TASK predicts that LiFeHfTiO6 (R3) has a largest spin moment on one atom of 4.227 μB.